Computed values

HfZrTi2Se8 (hafnium zirconium titanium selenide) (P2/m, monoclinic), As_Se defect (site 3 of 4), 1 in 16
functional: PBE+D3(BJ)
substitution energy: 1.73 eV

intermetallic Cu2NiSn (Ama2, orthorhombic), (100) facet, 6.5 Å film
functional: DFT (PBE)
mean distance to the nearest neighbour: 2.605 Å
distance between the film's outermost nuclei: 4.792 Å
shortest distance between two atoms: 2.544 Å

GaAl5As6 (Pmm2)
functional: SevenNet-l3i5 (machine-learned potential)
volume: 23.7 Å³ per atom

SnSe2 (tin selenide), neutral V_Sn defect in a sheet, 36-atom cell, Se-rich
functional: MACE-MPA-0+D3(BJ) (machine-learned potential)
formation energy: 2.52 eV

ordered SnS1.5Te0.5 (Ima2, orthorhombic), Ti_Sn defect (next to 4 S and 2 Te), 1 in 8
functional: DFT (PBE)
substitution energy: -2.28 eV

TiMoC (titanium molybdenum carbide) (I-4m2, tetragonal)
functional: SevenNet-0 (machine-learned potential)
remark: without LO-TO splitting
highest zone-center phonon frequency: 750 cm⁻¹

ScSnSe2I (I-4m2, tetragonal)
functional: DFT (PBE)
lattice constant a: 4.488 Å
lattice constant c: 16.91 Å
density: 4.373 g/cm³
mean distance to the nearest neighbour: 2.778 Å
shortest distance between two atoms: 2.601 Å

BaAgAs (barium silver arsenide) (P63/mmc, hexagonal), (11-20) facet, 6.8 Å film
functional: r2SCAN meta-GGA
electron affinity: 3.48 eV

B3As2Sb (P3m1, trigonal), neutral Sb_As defect (site 1 of 2), 24-atom cell, from the pure elements
functional: AM05
remark: doubtful: it includes the strain energy of another functional's geometry
formation energy: 1.02 eV

NbWSe4 (Pmn21)
functional: DFT-LDA
density of states within about 0.4 eV of the Fermi level: 0.410 states/eV per atom

intermetallic NbMoAl10 (P312, trigonal), neutral Nb_Al defect (site 1 of 5), 36-atom cell, from the pure elements
functional: PET-MAD-S 1.6 (machine-learned potential)
formation energy: 0.13 eV

ordered In0.25Ga0.75As (P-43m, cubic), neutral V_Ga defect, 32-atom cell
functional: DFT (PBE)
remark: doubtful: the moment doesn't fit the electron count, so bands are partly filled on this k-mesh
net spin moment of the cell: 1.528 μB
largest spin moment on one atom: 0.083 μB